{"compound": "Ga1 Gd1 O3", "space_group": "C2/m", "method": "DFT (PBEsol)", "remark": "doubtful: the cell and its end members may not have kept one structure", "Ga2O3–Gd2O3 mixing energy (C2/m endmembers as reference) [meV per atom]": 126.8}